Simulation summary

rhombohedral NbCuO3 (space group R-3)
functional: DFT-PBEsol
median photon energy hν for optical transitions: 2.509 eV

ZnGeO3 (space group R32)
functional: HSEsol
volume: 9.5 Å³/atom

cubic SnHg3S4 (space group Pm-3m), lattice parameters set to Pb3SnS4 values
functional: TASK
average DOS within approximately ±0.2 eV of the Fermi level: 0.183 states/eV per atom

La4AgAuPb4 (space group Cm)
functional: AM05
average DOS within approximately ±0.2 eV of the Fermi level: 0.762 states/eV per atom